First-principles data

1. Al2 Bi1 O6 Sc1 (I4̄2m): GGA-PBE orientationally averaged effective hole mass (harmonic average) 1.029 m₀
2. TiO₂ (titanium(IV) oxide) (Fd3̄m), at 4.5 GPa: GFN1-xTB (tight binding) (remark: doubtful) orientationally averaged effective hole mass (harmonic average) 2.131 m₀; vs measured: TiO2 (anatase, I41/amd) at ambient pressure: hole mass = 0.8 m_e (298 K)
3. Mn1 S2 Zn1 (Cm): DFT-LDA (remark: doubtful) orientationally averaged effective hole mass (harmonic average) 0.907 m₀
4. Ag1 B1 P2 S6, sheet: GGA-PBEsol orientationally averaged effective hole mass (harmonic average) 0.810 m₀